Computed values

interstitial H at the (11-22) twin boundary in TaN with the WC structure (areal solute density 1/0.84 nm⁻²) was studied in DFT (PBEsol) (remark: not checked against measurements), where its segregation energy from an interstitial site in bulk TaN (negative if bound) (most stable site) equals -1.48 eV.